DFT results

Q: What does r2SCAN+rVV10 give for Ba₄Sb₂Se₁₁Si in Cmc2₁, #36?
A: The average volume of barium atoms by Bader partitioning is 27.5 Å³, the average volume of antimony atoms by Bader partitioning is 24.7 Å³, the average volume of silicon atoms by Bader partitioning is 8.0 Å³ and the average volume of selenium atoms by Bader partitioning is 33.0 Å³.

Task: estimate the r2SCAN result for PdSn₂Y in P4/nmm, #129.
Answer: ΔEf -0.70 eV per atom

Q: What does r2SCAN give for Ge₄LaRh₂Y in Immm, #71?
A: The plasma frequency ωp is 2.95 eV, the RMS Fermi velocity is 4.58 ×10⁵ m/s, the ρ0 × λ is 28.0 ×10⁻¹⁶ Ω m², the min. plasma freq. is 1.62 eV, the max. plasma freq. is 4.55 eV and the ρλ product along the best axis is 12.6 ×10⁻¹⁶ Ω m².

Task: estimate the r2SCAN+U result for Ca₄Fe₃O₂₄Si₈Zn in P2, #3.
Answer: n(O 2p) per atom summed over filled states 5.2 and band center ε_2p − E_VBM of occupied O states -5.09 eV

Task: estimate the r2SCAN+U result for Sr3LaNi2O8 in Amm2.
Answer: resistivity–mean free path product along the worst axis 921 ×10⁻¹⁶ Ω m² and current spin polarisation P 100 %

Q: What does r2SCAN give for CHf₂ in R3̄m, #166?
A: The average volume of hafnium atoms by Bader partitioning is 17.3 Å³ and the average volume of carbon atoms by Bader partitioning is 14.4 Å³.

Q: What does r2SCAN give for Al₂IrLaPt in P4/nmm, #129?
A: The DOS at the Fermi level is 0.55 per eV per atom.

Task: estimate the r2SCAN+rVV10 result for NaTlThCl6 in P-31c.
Answer: splitting of the top two valence bands 0.39 eV

Q: What does r2SCAN give for AgBaF₄ in Cmcm, #63?
A: The DOS at the Fermi level is 0.26 per eV per atom.

Task: estimate the r2SCAN+U result for Ag₃Ni₄O₁₂Y in Im3̄, #204.
Answer: volume-specific absorption cross-section σ_abs/V of a small sphere in H₂O (400–700 nm) 15 μm²/μm³ and volume-specific absorption cross-section σ_abs/V of a small sphere in H₂O (700–1350 nm) 11 μm²/μm³

Q: What does r2SCAN+rVV10 give for Cu₃Te₄Ti in P4̄3m, #215?
A: The Cu 3d contribution to N(EF) in states per eV per Cu atom is 0.55, the Ti 3d contribution to N(EF) in states per eV per Ti atom is 1.20, the Te 5s contribution to N(EF) in states per eV per Te atom is 0.006 and the Te 5p contribution to N(EF) in states per eV per Te atom is 0.92.

Task: estimate the r2SCAN result for CrFe₁₄Ga in Cmmm, #65.
Answer: n(Ga 4p) per atom summed over filled states 2.9 and DOS-weighted average of E − EF over occupied Ga 4p states -3.99 eV